- Ag₈GaAl₄ [Amm2]: r2SCAN meta-GGA shear modulus 35.8 GPa, Young modulus 96.3 GPa, ν 0.34, ρ_calc 7.96 g/cm³, hydrostatic bulk modulus 102 GPa, universal anisotropy index A^U 0.14
- Ra₂LuAsO₆ [Fm3̄m]: r2SCAN meta-GGA DOS effective mass m_d* of the conduction band 0.35 m_e, effective DOS N_c (T = 300 K) 5.2e+18 cm^-3, energy difference between the first and second conduction bands 2.49 eV, effective mass of holes 3.2 m_e, m_dh* 14 m_e, hole effective density of states (Nv) at 300 K 1.3e+21 cm^-3